First-principles data

Zn3BeS4 (R3m); G0W0 with spin-orbit coupling; theoretical band gap 4.22 eV